Calculated properties

We ran HISS on Ag3Cu2 [P4/mmm, No. 123] and found that its electronic density of states near the Fermi level (within about 0.2 eV) is 0.225 states/eV per atom. We ran PBEsol on a (10-10) slab of Pd6SnTe2 [P-62m, No. 189] (12.9 Å slab) and found that its electronic density of states near the Fermi level (within about 0.2 eV) is 0.409 states/eV per atom. When a (11-20) slab of ScAuIn [P-6m2, No. 187] (11.6 Å slab) is calculated with LDA, the electronic density of states near the Fermi level (within about 0.2 eV) is 0.942 states/eV per atom. When a (0001) slab of Zr2CuZn6 [P-3m1, No. 164] (11.0 Å slab) is calculated with HSEsol+SOC, the electronic density of states near the Fermi level (within about 0.2 eV) is 0.657 states/eV per atom.